DFT results

With DFT-r2SCAN, we obtain for monoclinic LuIn2F9 (space group No. 15) a crystal density of 4.15 g/cm3, a ΔE vs. competing phases of 40 meV/atom and a cohesive energy of 4.68 eV per atom. With r²SCAN+rVV10, we obtain for hexagonal Ba2CaBr3Cl3 (space group No. 189) a crystal density of 4.24 g/cm3, a ΔE vs. competing phases of 82 meV/atom and a cohesive energy of 4.33 eV per atom. With DFT-r2SCAN, we obtain for cubic Na2LiSbSe3 (space group No. 198) a crystal density of 3.90 g/cm3, a ΔE vs. competing phases of 37 meV/atom and a cohesive energy of 2.96 eV per atom. With r²SCAN+rVV10, we obtain for CaCH (space group C2/m) a crystal density of 2.03 g/cm3, a ΔE vs. competing phases of 74 meV/atom and a cohesive energy of 4.48 eV per atom. With DFT-r2SCAN, we obtain for tetragonal LuZnSiAs (space group No. 129) a crystal density of 7.80 g/cm3, a ΔE vs. competing phases of 305 meV/atom, a cohesive energy of 3.88 eV per atom and a DOS at the Fermi level of 0.23 per eV per atom. Calculations on tetragonal Ti2Si2SbTe (space group No. 99) with DFT-r2SCAN yield a crystal density of 6.12 g/cm3, a ΔE vs. competing phases of 62 meV/atom, a cohesive energy of 4.47 eV per atom and a DOS at the Fermi level of 0.35 per eV per atom. Calculations on monoclinic AlMoO4 (space group No. 12) with DFT (LDA) yield a crystal density of 5.39 g/cm3. With DFT-r2SCAN, we obtain for Li4ZnAl3 (space group P-4m2) a crystal density of 2.37 g/cm3, a ΔE vs. competing phases of -15 meV/atom, a cohesive energy of 2.55 eV per atom and a DOS at the Fermi level of 0.17 per eV per atom. Calculations on rhombohedral Mg3Pt2Be3 (space group No. 166) with DFT-r2SCAN yield a crystal density of 7.08 g/cm3, a ΔE vs. competing phases of 151 meV/atom, a cohesive energy of 3.95 eV per atom and a DOS at the Fermi level of 0.37 per eV per atom. With DFT-r2SCAN, we obtain for Cs2Mg(CO3)2 (space group R-3m) a crystal density of 3.90 g/cm3, a ΔE vs. competing phases of 47 meV/atom and a cohesive energy of 5.20 eV per atom. With DFT-r2SCAN, we obtain for rhombohedral SrCa2SnS4 (space group No. 166) a crystal density of 3.48 g/cm3 and a cohesive energy of 4.54 eV per atom. With DFT-r2SCAN, we obtain for CuAu-ordered CuInS2 (space group P-4m2) a crystal density of 4.73 g/cm3 and a ΔE vs. competing phases of -48 meV/atom. In experiments on CuInS2 (roquesite, chalcopyrite type, I-42d), the density is 4.74 g/cm³ (from X-ray cell). Calculations on Sc3Ni2As3 (space group Imm2) with r²SCAN+rVV10 yield a crystal density of 5.72 g/cm3, a ΔE vs. competing phases of 25 meV/atom, a cohesive energy of 5.17 eV per atom and a DOS at the Fermi level of 0.11 per eV per atom. With r²SCAN+rVV10, we obtain for orthorhombic Li3TlHgTe3 (space group No. 25) a crystal density of 6.11 g/cm3, a ΔE vs. competing phases of 56 meV/atom and a cohesive energy of 2.65 eV per atom. Calculations on orthorhombic stannous fluoride (space group No. 60) with r²SCAN+rVV10 yield a crystal density of 5.28 g/cm3 and a cohesive energy of 4.19 eV per atom. Experiment gives SnF2 (C2/c) a density of 4.85 g/cm³ (293 K) and a cohesive energy of 3.81 eV per atom (heats of formation). With DFT-r2SCAN, we obtain for tetragonal Na2PdH5 (space group No. 123) a crystal density of 2.81 g/cm3, a ΔE vs. competing phases of 19 meV/atom, a cohesive energy of 2.50 eV per atom and a DOS at the Fermi level of 0.07 per eV per atom. With rev-vdW-DF2, we obtain for PbGeS2 (space group P21/m) a crystal density of 6.02 g/cm3. With DFT-r2SCAN, we obtain for Pb(BF4)F (space group Cm) a crystal density of 5.28 g/cm3, a ΔE vs. competing phases of 49 meV/atom and a cohesive energy of 4.76 eV per atom. With DFT-PBE, we obtain for trigonal Y4ZrGe3 (space group No. 162) a crystal density of 5.74 g/cm3, a ΔE vs. competing phases of 26 meV/atom, a cohesive energy of 5.08 eV per atom and a DOS at the Fermi level of 0.61 per eV per atom. Calculations on orthorhombic Zr7Zn (space group No. 35) with DFT-PBEsol yield a crystal density of 6.86 g/cm3 and a DOS at the Fermi level of 1.09 per eV per atom. With r²SCAN+rVV10, we obtain for Tl2WO3(TeO3) (space group R3m) a crystal density of 8.66 g/cm3, a ΔE vs. competing phases of 76 meV/atom and a cohesive energy of 4.79 eV per atom. Calculations on orthorhombic Cs2CuP (space group No. 63) with DFT-r2SCAN yield a crystal density of 4.53 g/cm3, a ΔE vs. competing phases of -26 meV/atom and a cohesive energy of 2.56 eV per atom. Calculations on orthorhombic lanthanum oxyhydroxide (space group No. 31) with DFT-r2SCAN yield a crystal density of 5.40 g/cm3, a ΔE vs. competing phases of 32 meV/atom and a cohesive energy of 5.73 eV per atom. In experiments on LaO(OH) (monoclinic, P21/m), the density is 5360 kg/m³, or 5.36 g/cm³. With r²SCAN+rVV10, we obtain for tetragonal RbTl4Br5 (space group No. 123) a crystal density of 6.91 g/cm3, a ΔE vs. competing phases of 3 meV/atom and a cohesive energy of 2.92 eV per atom. Calculations on cubic ZrRu2Zn (space group No. 225) with r²SCAN+rVV10 yield a crystal density of 9.85 g/cm3, a ΔE vs. competing phases of 110 meV/atom, a cohesive energy of 5.57 eV per atom and a DOS at the Fermi level of 1.26 per eV per atom. Calculations on NaLi3SiO4 (space group P42/m) with DFT-r2SCAN yield a crystal density of 2.45 g/cm3 and a cohesive energy of 4.93 eV per atom. With DFT-r2SCAN, we obtain for PaTc2Sb (space group Fm-3m) a crystal density of 12.17 g/cm3, a cohesive energy of 5.60 eV per atom and a DOS at the Fermi level of 0.15 per eV per atom. Calculations on monoclinic TaSbAs (space group No. 12) with DFT-r2SCAN yield a crystal density of 10.31 g/cm3, a cohesive energy of 4.78 eV per atom and a DOS at the Fermi level of 0.152 per eV per atom. With DFT-r2SCAN, we obtain for InZrCl4F (space group C2/m) a crystal density of 3.27 g/cm3, a ΔE vs. competing phases of 23 meV/atom and a cohesive energy of 4.16 eV per atom. With DFT-r2SCAN, we obtain for RaBeO2 (space group Fd-3m) a crystal density of 8.27 g/cm3 and a cohesive energy of 5.26 eV per atom. Calculations on tetragonal Li2MgZrF8 (space group No. 82) with DFT (LDA) yield a crystal density of 3.95 g/cm3. Calculations on tetragonal NaSb (space group No. 123) with DFT-r2SCAN yield a crystal density of 4.68 g/cm3, a cohesive energy of 2.22 eV per atom and a DOS at the Fermi level of 0.291 per eV per atom. As measured, NaSb (monoclinic, P21/c) has a density of 4.03 g/cm³ (calculated from crystal structure).